Calculated properties

Within r2SCAN, the (11-20) surface of Nb2CN (R-3m) (4.7 Å film) is found to have a density of states within about 0.2 eV of the Fermi level of 0.565 states/eV per atom.
HfZrN2 (P4/mmm) was studied in optB88-vdW, where its density of states within about 0.2 eV of the Fermi level equals 0.309 states/eV per atom and its mean Fermi velocity equals 10.09 10⁵ m/s.
Li2Au5 (C2/m) was studied in PW91, where its density of states within about 0.2 eV of the Fermi level equals 0.279 states/eV per atom.
a NiFe(001) slab (C2/m) (4.3 Å thick layer) was studied in PBEsol, where its density of states within about 0.2 eV of the Fermi level equals 1.057 states/eV per atom, its spin polarisation near the Fermi level equals -67.22 % and its largest spin moment on one atom equals 2.874 μB.